DFT results

Calculations on the (210) surface of CaAuIn (Pnma) with DFT-r2SCAN yield a vacuum work function of 3.46 eV. Calculations on Pnma Ba3GeO(010) on Fm-3m NaCl(100) with r2SCAN+rVV10 with HSE06 band edges yield a hole barrier from Ba₃GeO into NaCl of 5.28 eV and an electron barrier from NaCl into Ba₃GeO of -0.826 eV. Calculations on Fd-3m LaRu2(100) on Fm-3m CaO(100) with r2SCAN+rVV10 with HSE06 band edges (remark: this method failed a lab check: a barrier's change between two metals on one substrate) yield a ΦBn of 1.88 eV and a ΦBp of 3.43 eV. With r2SCAN+rVV10, we obtain for Im-3m Nb(110) on I4/mmm WSi2(001), fit 2 a work of separation of 4.47 J/m^2, a shortest interatomic distance across the interface of 2.45 angstrom and a ΔΦ (Nb relative to WSi₂) of 0.0868 eV.